Calculated properties

formula & space group & system & method & remark & result \\
\hline
4H-carborundum & - & Si antisite on the C site complexed with Si-site Al, on the quasi-cubic site of C and the quasi-cubic site of Si, net spin 1 μB at charge 0 and 0 μB at charge -1 & DD-r²SCAN + one-dimensional multiphonon theory with HSE06 coupling & the pair isn't bound at some charges; from an extrapolated curve; other routes probably dominate; such values missed their lab check badly, and real capture can be far faster & σ$_p$ (direct multiphonon, 300 K, q = -1) 1.7e-21 cm² \\
antipolar orthorhombic (Pbca) Hf$_{0.5}$Zr$_{0.5}$O$_2$ doped with 12.5 cat.% Ga, charge-compensated by oxygen vacancies on 3.12% of the O sites & - & epitaxially strained to the (111) plane of the polar phase at 0% biaxial strain, in its own lowest-energy orientation, single Hf$_{14}$Zr$_{14}$Ga$_4$O$_{62}$ SQS & DFT (LDA) & not checked against measurements & energy difference from the polar Pca2_1 film, E − E$_{film}$(Pca2_1) 16.8 meV per formula unit \\
Co dissolved interstitially in a-SiCN:H with 21% H & - & charge 0 e, most stable site in each amorphous cell, cell-averaged & DD-PBE0 on r²SCAN geometries & not checked against measurements; the glass is a bond-switching model; the guest binds to a flaw of the glass in some cells; the glass settled further in some cells & solution energy (atomic Co reference) -2.77 eV \\
otherwise H-covered Si(111) & - & band of the symmetric Ge-H stretch of GeH3 bonded to Si (2 modes per cell) at the reacting site after the step Ge2H6(g) → GeH3* + GeH3* (at two neighbouring top atoms (bare Si and bare Si)), 1.2 nm² cell & DFT-PBEsol & the product may have lower forms & mean harmonic wavenumber weighted by IR intensity 2061 cm-1 \\
a-In–Ga–Zn–O with cation ratio In:Ga:Zn = 1:1:2 & - & Ga atom (bonded to 4 O at 1.80 to 1.89 Å) (the highest in coupling of 3 such), quenched, defect-free, sample ID 8 & LAK on r²SCAN geometries & such values missed their lab check; a learned potential made the glass & nuclear quadrupole coupling constant C_Q of ⁷¹Ga 20.0 MHz \\
Ti-doped polar orthorhombic Hf$_{0.5}$Zr$_{0.5}$O$_2$ (Pca2₁) with Ti on 12.5% of cation sites & - & epitaxially strained to the (001) plane of the polar phase at 0% biaxial strain, in its own lowest-energy orientation, single Hf$_{14}$Zr$_{14}$Ti$_4$O$_{64}$ SQS & r²SCAN+rVV10 & not checked against measurements & calculated bandgap (counting any defect levels) 3.33 eV \\
zinc-blende ZnSe & No. 216 & Se-site N, defect with full tetrahedral symmetry, q = -1 & DFT-r2SCAN & - & mean N–Zn distance over 4 neighbors of the defect N atom in a 64-site cell with one k-point 1.968 Å; total spin magnetic moment 0 μB \\
hexagonal La2O3 & P-3m1 & Y on La's site next to Y on La's site, charge +1, spin 1/2, about Cs symmetry, nucleus: La with 7 O at 2.37 to 2.71 Å, 4.34 Å from the atom with the most spin & DD-PBE0 on HSE06 geometries & the isotropic part lacks core polarization & ¹³⁹La isotropic hyperfine coupling constant 8.48 MHz; anisotropic ¹³⁹La hyperfine coupling constant b (A∥ = a + 2b) 5.42 MHz \\